KTb2AgSe4 (Cmcm) by r²SCAN+rVV10 (remark: 4f moments left out) => net magnetic moment 0.00 μB/atom
double perovskite Tl₂NiMnO₆, carriers: electrons by HSE06 with spin-orbit coupling where it matters (remark: without spin-orbit coupling) => mean electron effective mass 0.30 m_e
Ag2InGaTe2Se2 (Pc) by HSE => theoretical band gap 1.27 eV
BiCu2O4 (I41/a) by r²SCAN+U => volume 11.6 Å³/atom
Bi₄Sc₂In₆Ga₄O₂₁ (Cm) by r²SCAN => density 7.13 g/cm³, energy above competing phases 96 meV/atom
Cd₂FeNbO₆ (R3) by r²SCAN+U => theoretical band gap 2.67 eV
Bi₄GeO₇Te (Pmc2₁) by r²SCAN => shear modulus 39 GPa, Young's modulus 97 GPa
Ge₂As₂S₇(100) (Pna2₁) by r²SCAN => surface energy 0.23 J/m2
SrBiCuTe3 (Pnma), temperature: 300 by Boltzmann equation in PET-MAD, on a structure that the potential relaxed and DFT didn't => mean lattice thermal conductivity at 300 K by the Boltzmann equation in a learned potential 0.66 W/(m K), lattice thermal conductivity in its best direction at 300 K by the Boltzmann equation in a learned potential 1.01 W/(m K), lattice thermal conductivity in its worst direction at 300 K by the Boltzmann equation in a learned potential 0.44 W/(m K), ratio of the best direction's lattice thermal conductivity to the worst's at 300 K by the Boltzmann equation in a learned potential 2.28, mean lattice thermal conductivity with one isotope of each element at 300 K by the Boltzmann equation in a learned potential 0.66 W/(m K), mean width of the phonons, as a share of their frequency, at 300 K by the Boltzmann equation in a learned potential 4.42 %
MoTeCl₃O₂F₃ (Cm) by r²SCAN+rVV10 => net magnetic moment 0.00 μB/atom
K2Ge2O3 (I213), bands: hse06, direction: fastest, kelvin: 300, field: 300, length: 50 by ensemble Monte Carlo (on r²SCAN's valleys corrected by HSE06) (remark: with couplings borrowed from higher states) => maximum drift velocity of electrons 0.88 10⁷ cm/s, field at which electrons reach 90% of their maximum velocity 1200 kV/cm, drift velocity of electrons at 300 kV/cm 0.40 10⁷ cm/s, mean energy of electrons at 300 kV/cm 0.050 eV, mean velocity of electrons over their first 50 nm at 300 kV/cm 0.39 10⁷ cm/s, electron mobility along the field by Monte Carlo 18 cm²/(V s)
In₄GaAl₃Te₈I₄Br₄ (P3m1) by r²SCAN+rVV10 with independent particles and HSE06's gap, at long wavelengths => long-wave birefringence by independent particles 0.043, long-wave refractive index by independent particles 2.41